Calculated properties

r2SCAN+rVV10 predicts that the reaction Al-O + HCl → Al-Cl + H-O of one molecule with one Al-O bond in amorphous LaAlO3 (at one 1.73 Å bond picked as typical, with the attacked Al bonded to 4 O, and the leaving O to 2 Al and 2 La at angles of 84°, 118° and 131° to the bond, in the product) (remark: a learned potential made the glass; other bonds change too; the molecule falls apart with no barrier; the attacked bond doesn't fully break) has a r(Al_attacked–O_leaving) of 1.85 Å, an Al–Cl distance (attacked atom to the molecule's Cl) of 2.44 Å, a distance d(Cl–H) between the molecule's Cl and the H being transferred of 3.75 Å and a distance between the leaving O and the transferred H of 1.01 Å.